DFT results

An O atom (bonded to 1 In, 1 Ga and 2 Zn at 1.90 to 2.19 Å) in amorphous phase of InGaZnO$_{4}$ (270 K/ps quench) (defect-free, quenched sample 1) was studied in DFT (r2SCAN) (remark: such values missed their lab check; a learned potential made the glass), where its electric quadrupole coupling constant C_Q of the O-17 nucleus equals 2.65 MHz and its electric-field-gradient (EFG) asymmetry η equals 0.53.

Within r2SCAN+rVV10, the reaction Mo(NMe2)4 → Mo(NMe2)3* + NMe2* (with one of the surface's O pulled off it and onto the Mo; Mo(NMe2)4 = tetrakis(dimethylamido)molybdenum) on a-MoO$_{3}$ surface (4.1 OH nm⁻²) representing the native oxide of molybdenum (1.46 nm² cell) (remark: not checked against measurements; one patch of a glass that a learned potential made) is found to have a ΔE$_{r}$ for forming the adsorbed products from the non-interacting reactants of -3.89 eV.

Within PBE0-D3(BJ)//ωB97X-D3(BJ), the complex of RuHCl(CO)3 with SiH3SiH2Cl formed when RuCl2(CO)3 and Si2H6 exchange ligands in the gas phase (calculated as a singlet) (remark: not checked against measurements) is found to have a H − H(separated reactants) at 298 K of -99.5 kJ mol⁻¹.

Within rev-vdW-DF2 on r2SCAN+rVV10 geometries, the reaction Si-O + H2O → Si-OH + H-O of one molecule with one Si-O bond in B-doped silica glass with B/Si = 4/15 (simulated as Si$_{30}$B$_{8}$O$_{72}$) (at one 1.63 Å bond picked as typical, with the attacked Si bonded to 4 O, and the leaving O to 2 Si at an angle of 124° to the bond) (remark: not checked against measurements; the glass is a bond-switching model) is found to have a pre-reactive complex energy relative to the separated reactants (free molecule and empty glass) of -0.53 eV.

CF2 adsorbed on bare RuAl(110) (coverage 1.00 per nm², intact) was studied in rev-vdW-DF2 (remark: at best metastable, as a reacted form is lower in r2SCAN+rVV10), where its shortest bond from adsorbate C to surface Ru equals 2.05 Å.

Within rev-vdW-DF2, decomposition of adsorbed CNH to adsorbed NH and adsorbed atomic carbon on the Ru(10$\bar{1}$1) surface is found to have a C-N bond length in the transition state (breaking bond) of 1.77 Å, a ν$_{imag}$ of the transition state (magnitude, slab frozen) of 529 cm⁻¹, a transition-state net Bader charge of the adsorbate of -1.07 e and a ΔE$_{ZPE}$‡ for the forward reaction of -0.05 eV.

an O vacancy with added N near the interface of SiO2 on Si0.5Ge0.5(001) strained to Si (0.3 Å into the Si0.5Ge0.5 from interface 1) was studied in HISS (remark: one site in one model; not checked against measurements), where its ΔE$_{rxn}$ for passivation at E$_{F}$ = (E$_{C}$ + E$_{V}$)/2 of Si$_{0.5}$Ge$_{0.5}$ (molecular N$_{2}$ reservoir, negative = exothermic) equals -1.35 eV and its passivation reaction energy (negative if exothermic) from NH3, releasing 3/2 H2 (Fermi level at mid-gap of Si0.5Ge0.5) equals -0.13 eV.

A C atom (in CH3; bonded to 3 H, and to Si of the surface) of reacted AlMe3 (split into C2H6AlCl (with Cl from the slab, with no bond to the surface) and CH3 (on Si)) on Si(111):Cl with a single Cl on every topmost Si atom (coverage 0.87 per nm²) was studied in HSE06 ΔSCF on r2SCAN+rVV10 geometries (remark: not checked against measurements; other products may be lower), where its chemical shift of the carbon 1s binding energy relative to carbon bound to 3 H and Al in vapour-phase trimethylaluminium equals -0.21 eV.

Within DFT (r2SCAN), an O atom (bonded to 4 Zn; 3.32 Å from the defect) at an O vacancy (charge 0; the missing O was bonded to 1 Ga and 3 Zn; nearest metals Ga at 1.4 Å, Zn at 1.7 Å, Zn at 2.0 Å, Zn at 2.2 Å and In at 2.9 Å) in amorphous In-Ga-Zn oxide (In:Ga:Zn = 1:1:2) (remark: not checked against measurements; a learned potential made the glass; with the core hole its sign may differ) is found to have an initial-state O 1s core-level binding energy shift relative to the O average in the defect-free film of 0.07 eV and a ΔE$_{B}$(O 1s, initial state) with respect to the same site in the defect-free cell of 0.07 eV.

gaseous RuF2(OH)⁺ (triplet, cation of: difluoro(hydroxo)ruthenium) was studied in ωB97X-D3(BJ), where its central atom–ligand distance d(Ru–F) equals 1.759 Å, its Ru–O interatomic distance equals 1.768 Å, its F–Ru–F angle equals 134 ° and its fluorine–ruthenium–oxygen angle equals 113 °.

Within r2SCAN+rVV10, a surface O atom (bonded to Si, and to Si of the adsorbate; 0.1 Å above the adsorbate-free surface's top heavy atom) beside the adsorbed product of the step O-SiMe2(NMe2)* + iPrOH → O-SiMe2(OiPr)* + HNMe2 (earlier: SiMe2(NMe2)2 binds at O-H and loses NMe2 as HNMe2) on α-cristobalite SiO$_{2}$(101) surface with 4.9 single silanol groups per nm² (coverage 0.61 per nm²) (remark: the product may have lower forms) is found to have an oxygen–silicon bond length of 1.60 Å and an O(surface)-Si(adsorbate) bond distance of 1.62 Å.

the reaction InBrI(g) → InI(g) + Br(g) was studied in ωB97M-V//ωB97X-D3(BJ) (remark: not checked against measurements), where its bond dissociation energy (BDE) at 0 K equals 1.49 eV.

Within DD-r2SCAN + one-dimensional multiphonon theory with HSE06 coupling, tantalum at the hafnium position in hafnium(IV) oxide (Pca2$_{1}$, orthorhombic) (net spin 0 μB at charge -3 and 1 μB at charge -4) (remark: the repulsion is overstated; such values missed their lab check badly, and real capture can be far faster) is found to have an electron capture cross section by direct multiphonon emission at room temperature for the defect in charge state -3 of 2.7e-19 cm².

polar orthorhombic (Pca21) ZrO$_{2}$ with Y on 3.12% of the cation sites and Ta on 3.12% of the cation sites (stress-free, one quasi-random Zr30YTaO64 cell, uniform polarization reversal through the tetragonal structure) was studied in r2SCAN+rVV10, where its volume per cation at the transition state equals 34.06 Å^3 and its theoretical VBM–CBM gap (at the transition state) equals 4.36 eV.

Al$_{0.83}$Sc$_{0.17}$N:Y (16.7 cat%), layered hexagonal structure with the layers fixed flat (stress-free, one quasi-random Al32Sc8Y8N48 cell) was studied in DFT (r2SCAN) (remark: not checked against measurements), where its relative energy (wurtzite phase = 0) equals 158.5 meV per formula unit.

Y$_{2}$Ir$_{3}$Si$_{5}$ (Ibam, orthorhombic) (r2SCAN structure, axes c < a < b) was studied in r2SCAN+SOC + Boltzmann transport with a constant relaxation time (remark: the same calculation in r2SCAN missed its lab check on Hall coefficients for a constant mean free path), where its weak-field ordinary Hall coefficient at 295 K with the magnetic field along the a axis equals 9.68 ×10⁻¹⁰ m³/C, its ordinary R$_{H}$ at 295 K (H ∥ b, low-field limit, negative if electron-like) equals -2.04 ×10⁻¹⁰ m³/C, its low-field ordinary R$_{H}$ (295 K, H ∥ c) equals 8.60 ×10⁻¹⁰ m³/C and its low-field ordinary Hall constant at 295 K, averaged over field directions (positive if hole-like) equals 5.41 ×10⁻¹⁰ m³/C.

The reaction Al(C2H5)2* + F* + Zn(C2H5)2(g) → Al(C2H5)3* + ZnF(C2H5)(g) at a top Al atom (originally bonded to 5 F) on α-AlF3(01-12) at its fivefold site (1.92 nm² cell) was studied in r2SCAN+rVV10 (remark: not checked against measurements; a state may be metastable), where its reaction energy of the ligand uptake step equals 1.35 eV.

Ni(CH3N(CH3)CHCH(CH3)O)(dmap) adsorbed on Si-terminated NiSi2(111) (dmap: 1-dimethylamino-2-propoxide) was studied in r2SCAN+rVV10//rev-vdW-DF2 (remark: the same calculation in rev-vdW-DF2 missed its lab check), where its formation energy (reference states: Ni(s), CH$_{4}$(g), H$_{2}$O(g), NH$_{3}$(g), H$_{2}$(g)) equals 7.70 eV.

Within DFT (r2SCAN), Hf on In's site next to interstitial O in bixbyite In2O3 (Ia-3) (charge +1, on the In site with 6 O at 2.13 to 2.23 Å) is found to have an O Bader charge (one atom, 1.0 Å from the defect center) of -0.68 e, an O Bader charge (one atom, 1.5 Å from the defect center) of -0.73 e, an O Bader charge (one atom, 2.1 Å from the defect center) of -1.31 e, an O Bader charge (one atom, 2.2 Å from the defect center) of -1.30 e, an O Bader charge (one atom, 2.3 Å from the defect center) of -1.31 e and an O Bader charge (one atom, 2.8 Å from the defect center) of -1.31 e.

Within TASK, V_O + 2 H near the a-SiO$_{2}$/a-InGaZnO$_{4}$ interface (2.2 Å into the amorphous InGaZnO4 from interface 1) (remark: one site in one model; a metastable level in HSE06; the passivant doesn't stay bonded at the defect; includes a wider rearrangement of the stack; the same calculation in HSE06 missed its lab check) is found to have an E$_{t}$ − E$_{v}$ (+3/+2), a-InGaZnO$_{4}$ of 1.13 eV.

the aqueous equilibrium [Ga(H2O)6]³⁺ + C6H4O2²⁻ ⇌ [Ga(C6H4O2)(H2O)4]⁺ + 2 H2O (ligand, in any protonation state: catecholate) was studied in PBE0-D3(BJ)/SMD//B3LYP-D4 with 12 explicit outer waters (remark: the same calculation in ωB97M-V/SMD missed its lab check; the method's mean absolute error on like measurements is 2.2 log units), where its log₁₀ K$_{bind}$ (25 °C) equals 21.6.

Within transition-state theory with Eckart tunneling on ωB97M-V//ωB97X-D3(BJ), the gas-phase reaction Zn(C$_{2}$H$_{5}$)$_{2}$ + HCOOH → Zn(C$_{2}$H$_{5}$)(HCOO) + C$_{2}$H$_{6}$ (remark: this method missed its lab check on rates) is found to have a base-10 logarithm of the high-pressure-limit probability of reaction per collision at 100 °C of -5.4, a base-10 logarithm of the high-pressure-limit probability of reaction per collision at 200 °C of -5.4, a base-10 logarithm of the high-pressure-limit probability of reaction per collision at 300 °C of -5.5 and a base-10 logarithm of the high-pressure-limit probability of reaction per collision at 400 °C of -5.5.

Within non-spin-polarized r2SCAN+rVV10//rev-vdW-DF2 in VASP, the reaction NH3* + Cl* → NH2* + HCl* on TiSi(210) (remark: the same calculation in rev-vdW-DF2 missed its lab check; these minima needn't be the lowest) is found to have an activation barrier of the forward step, referenced to the local minimum just before the saddle point of 1.983 eV and a reverse barrier from the local minimum just after the transition state of 0.026 eV.

Within PBEsol on HSE06 geometries, Ru on Zn's site in wurtzite ZnO (P63mc) (charge +1, spin 5/2, about C3v symmetry) is found to have a total net spin on oxygen atoms of 1.30 electrons, a total net spin on ruthenium atoms of 3.51 electrons and a total net spin on zinc atoms of 0.19 electrons.

an isolated neutral As–Tl atom pair (lowest electronic state found, spin-unrestricted) was studied in scalar-relativistic r2SCAN, where its net number of unpaired spins at a separation of 1.5 Å equals 0.00, its net number of unpaired spins at a separation of 1.6 Å equals 0.00, its net number of unpaired spins at a separation of 1.8 Å equals 0.00, its net number of unpaired spins at a separation of 2 Å equals 0.00, its net number of unpaired spins at a separation of 2.2 Å equals 2 and its net number of unpaired spins at a separation of 2.4 Å equals 2.

the Σ11 (113) symmetric tilt grain boundary about the [1$\bar{1}$0] axis in fluorite CoSi$_{2}$, with Zn substituting for Si (2.13 solute atoms per nm²) was studied in PBEsol + Landauer transport (remark: the same calculation in r2SCAN missed its lab check on pure metals' clean boundaries; may not be converged), where its added area-specific resistance vs. the undoped boundary equals -0.58 fΩ m², its specific resistance equals 1.30 fΩ m², its mean electron reflectance equals 51.2 % and its Landauer conductance per unit cross-sectional area equals 0.3951 ×10¹⁵ S/m².

Within PBEsol on r2SCAN+rVV10 geometries, a (10$\bar{1}$0) slab in vacuum with 6 cation layers cleaved from bulk wurtzite GaN (space group P6_3mc) (2×1 cell, with 5 H2O taken up on each face per 33 Å² cell) (remark: not checked against measurements) is found to have a total energy referenced to the bulk P63mc wurtzite crystal and isolated H$_{2}$O molecules (T = 0 K) of -263.3 meV per cation.

Cl on C's site in C (Fd-3m) (charge 0, spin 3/2, about C2v symmetry, nucleus: C with 4 C at 1.52 to 1.55 Å, 2.3 Å from the atom with the most spin, mean of 2 alike) was studied in DD-PBE0 on HSE06 geometries (remark: the ground state is unsure), where its isotropic ¹³C hyperfine coupling constant equals 9.07 MHz, its ¹³C anisotropic hyperfine parameter b (A∥ = a + 2b) equals 0.77 MHz and its N↑ − N↓ in the atom's Voronoi cell equals 0.022 electrons.

Within PBE0-D3(BJ)/SMD//B3LYP-D4 with 12 explicit outer waters, the conversion of aqueous [Zn(H$_{2}$O)$_{6}$]²⁺ to [Zn(C$_{6}$H$_{5}$O)(H$_{2}$O)$_{5}$]⁺ by uptake of C$_{6}$H$_{5}$O⁻ and loss of H$_{2}$O (ligand, in any protonation state: phenolate) (remark: the same calculation in ωB97M-V/SMD missed its lab check; the method's mean absolute error on like measurements is 2.2 log units) is found to have a log₁₀ K$_{bind}$ (25 °C) of 3.5.

Within RPBE//rev-vdW-DF2, the reaction B2* → 2 B* on Al-terminated γ-TiAl(110) (remark: not checked against measurements) is found to have an energy change of the surface reaction, each species adsorbed on its own of 0.97 eV.

A Zn atom (bonded to 5 O; 3.25 Å from the defect) at an O vacancy holding one H (charge -1; as H on metal; the missing O was bonded to 2 Ga and 2 Zn; nearest metals Zn at 1.9 Å, Ga at 2.1 Å, Ga at 2.1 Å, Zn at 2.2 Å and Zn at 3.2 Å) in amorphous Ga-Zn oxide (Ga:Zn = 1:1) was studied in LAK on r2SCAN geometries (remark: such values missed their lab check; a learned potential made the glass; metals trap two of the electrons, and in HSE06 such forms are almost never as stable as charge +1), where its nuclear quadrupole coupling constant C_Q of ⁶⁷Zn equals -15.9 MHz.

Within transition-state theory on CCSD(T)//PBE0-D3(BJ), the gas-phase reaction InF3 + H2S → InF2(SH) + HF (remark: not checked against measurements; the reactants first form a complex; the barrier from the reactants' complex may be much higher) is found to have a log10 of the rate per molecule in s⁻¹ at a co-reactant partial pressure of 100 Pa and 400 °C of 6.6.